Task: estimate the TPSSh result for F6In2MoNa (space group P4/mmm, No. 123) (P4/mmm configuration, 33% heteroatomic pairs).
Answer: largest on-site spin moment 2.561 Bohr magnetons